When magnesium manganese tin oxide (MgMn2SnO6) [R3, no. 146] is calculated with r2SCAN+U and HSE06, the low-frequency dielectric constant is 14.2.
We ran r²SCAN on 15R-SiC and found that its sum of the 0 K compliance matrix elements S11 and S12 is 1.64 1/TPa, its s13(0 K) is -0.14 1/TPa and its s33(0 K) is 1.80 1/TPa.
When n-type carriers in AsTeSe2 [P1, no. 1] is calculated with r2SCAN + spin-orbit coupling (remark: The undoped crystal's own electrons and holes change the coefficient by 10 μV/K or more up to 10¹⁸ per cm³ at 900 K, and the second set's often at heavier doping and lower temperature too. Those values hang on the gap, and on giving electrons and holes the same relaxation time. r2SCAN usually makes a gap too narrow. HSE06 gives these bands a gap of 1.35 eV), the highest power factor normalised by the relaxation time at 300 K is 7.8 ×10¹⁰ W/(m K² s), the highest power factor normalised by the relaxation time at 600 K is 23 ×10¹⁰ W/(m K² s) and the highest power factor normalised by the relaxation time at 900 K is 39 ×10¹⁰ W/(m K² s).
When p-type conduction in BaSnGe3O9 [P-6c2, no. 188] is calculated with r2SCAN + spin-orbit coupling, the Seebeck coefficient α for a doping density of 1e+18/cm³ at 300 K is 728 μV K⁻¹, the Seebeck coefficient α for a doping density of 1e+19/cm³ at 300 K is 529 μV K⁻¹, the Seebeck coefficient α for a doping density of 1e+20/cm³ at 300 K is 331 μV K⁻¹ and the Seebeck coefficient α for a doping density of 1e+21/cm³ at 300 K is 137 μV K⁻¹.
When 2H delafossite AgInO2 is calculated with r²SCAN, the wavenumber of the most intense infrared band is 364 cm-1, the intensity of the strongest IR band is 1177 km/mol, the total integrated IR intensity is 1958 km/mol and the highest infrared-active longitudinal optical mode frequency is 640 cm-1.
We ran r²SCAN on the Si 2p core level of alpha-WSi2 (reference: silicon, in space group 227) and found that its Fermi-level-referenced binding energy (BE) is 99.84 eV, its core-electron binding energy shift (ΔCEBE) is 1.05 eV, its initial-state component of the XPS chemical shift is 1.01 eV and its screening correction to the initial-state core-level shift is 0.03 eV.
We ran r²SCAN on La3CuSiS7 [P63, no. 173] (remark: signs depend on the cell's orientation) and found that its e14 is 0.05 C/m², its e15 is 0.20 C/m², its e31 is 0.40 C/m² and its e33 is -0.46 C/m².
We ran r2SCAN + spin-orbit coupling on n-type carriers in praseodymium gold germanide (PrAuGe) [P63mc, no. 186] (remark: The undoped crystal's own electrons and holes change the coefficient by 10 μV/K or more up to 10²¹ per cm³ at 300 K, up to 10²¹ at 600 K and up to 10²¹ at 900 K, and the second set's often at heavier doping and lower temperature too. Those values hang on the overlap, and on giving electrons and holes the same relaxation time. r2SCAN can close a real gap. In the DFT code and without spin-orbit coupling, HSE06 gives these bands no gap) and found that its highest power factor normalised by the relaxation time at 300 K is 1.0 ×10¹⁰ W/(m K² s), its highest power factor normalised by the relaxation time at 600 K is 3.8 ×10¹⁰ W/(m K² s) and its highest power factor normalised by the relaxation time at 900 K is 6.4 ×10¹⁰ W/(m K² s).
We ran r2SCAN + spin-orbit coupling on n-type carriers in barium strontium zinc arsenide (BaSrZnAs2) [Cmc21, no. 36] (remark: The undoped crystal's own electrons and holes change the coefficient by 10 μV/K or more up to 10¹⁸ per cm³ at 900 K, and the second set's often at heavier doping and lower temperature too. Those values hang on the gap, and on giving electrons and holes the same relaxation time. r2SCAN usually makes a gap too narrow. HSE06 gives these bands a gap of 1.08 eV) and found that its Seebeck coefficient α for a doping density of 1e+18/cm³ at 600 K is -504 μV K⁻¹, its Seebeck coefficient α for a doping density of 1e+19/cm³ at 600 K is -310 μV K⁻¹, its Seebeck coefficient α for a doping density of 1e+20/cm³ at 600 K is -135 μV K⁻¹ and its Seebeck coefficient α for a doping density of 1e+21/cm³ at 600 K is -42 μV K⁻¹.
When KBi(SO4)Cl2 [P212121, no. 19] is calculated with HSE, the high-frequency dielectric constant is 2.91, the RI is 1.71, the Δn is 0.044, the electronic zero-frequency reflectivity R(0) is 0.068 and the electronic polarizability volume is 16.7 Å³ per formula unit.
When holes in Se2S [P1] is calculated with r2SCAN + spin-orbit coupling (remark: The undoped crystal's own electrons and holes change the coefficient by 10 μV/K or more up to 10¹⁸ per cm³ at 900 K, and the second set's often at heavier doping and lower temperature too. Those values hang on the gap, and on giving electrons and holes the same relaxation time. r2SCAN usually makes a gap too narrow. HSE06 gives these bands a gap of 1.95 eV), the Seebeck coefficient α for a doping density of 1e+18/cm³ at 900 K is 757 μV K⁻¹, the Seebeck coefficient α for a doping density of 1e+19/cm³ at 900 K is 585 μV K⁻¹, the Seebeck coefficient α for a doping density of 1e+20/cm³ at 900 K is 388 μV K⁻¹ and the Seebeck coefficient α for a doping density of 1e+21/cm³ at 900 K is 196 μV K⁻¹.
We ran r²SCAN on calcium magnesium copper arsenide (Ca3Mg2Cu2As4) [P-3m1, no. 164] and found that its single-axis rms displacement u_rms (Ca, 0 K) is 0.053 Å, its single-axis rms displacement u_rms (Mg, 0 K) is 0.056 Å, its single-axis rms displacement u_rms (Cu, 0 K) is 0.048 Å and its single-axis rms displacement u_rms (As, 0 K) is 0.042 Å.
When Sr6N2Te3 [R-3c, no. 167] is calculated with r2SCAN and r2SCAN+rVV10, the high-frequency dielectric constant is 5.78, the ionic dielectric constant ε_ion is 8.04, the RI is 2.41, the Δn is 0.032, the electronic zero-frequency reflectivity R(0) is 0.170 and the electronic polarizability volume is 46.8 Å³ per formula unit.
We ran r2SCAN + spin-orbit coupling on holes in CrN2 [P-6m2] (remark: The undoped crystal's own electrons and holes change the coefficient by 10 μV/K or more up to 10¹⁸ per cm³ at 600 K and up to 10¹⁹ at 900 K, and the second set's often at heavier doping and lower temperature too. Those values hang on the gap, and on giving electrons and holes the same relaxation time. r2SCAN usually makes a gap too narrow. HSE06 gives these bands a gap of 0.47 eV) and found that its maximum power factor divided by relaxation time at 600 K with a Seebeck coefficient magnitude of at least 100 μV/K is 19 ×10¹⁰ W/(m K² s).
We ran PBEsol + spin-orbit coupling on Y3SiTe2 [Immm, no. 71] and found that its plasma frequency along the a axis is 3.7 eV, its ħω_p,b is 4.0 eV and its plasma energy along the c axis is 3.3 eV.
We ran r2SCAN and r2SCAN+rVV10 on rubidium calcium antimonide (RbCaSb) [P4/nmm, no. 129] and found that its highest infrared-active longitudinal optical mode frequency is 199 cm-1.